Computed values

At the r²SCAN level, a (11-20) film of LaAg2Zn (about 11 Å thick (on the ordered crystal's own axes), with Au for the outermost Ag) shows a WF of 3.6 eV.
According to HSE12, the (101) tetragonal Ta3W4 surface (space group I4/mmm) (9.5 Å slab) has a WF of 4.1 eV.
At the HSE level, the (100) tetragonal YScTe surface (space group P4/nmm) (12.6 Å slab) shows a WF of 3.3 eV.
According to LDA, the (001) orthorhombic Sc3Se2S surface (space group Immm) (17.1 Å slab) has a WF of 3.5 eV.
At the BEEF-vdW level, the (100) surface of LaSnSe (space group P4/nmm) (12.5 Å film) shows a WF of 4.1 eV.
At the LDA level, a slab cut parallel to the (110) plane of Zr2Al3 (~9 Å thick ({210} of the parent cubic lattice), outermost Al replaced by Ga) shows a WF of 3.9 eV.
According to PBEsol+U+SOC, a slab cut parallel to the (001) plane of Ba2Sr2Zn (around 13 Å in thickness, indices relative to the ordered structure's axes, outermost Sr exchanged for Eu) has a WF of 2.5 eV.
According to HISS, the (110) tetragonal RuNiCuAl2 surface (space group I4mm) (4.2 Å slab) has a WF of 4.9 eV.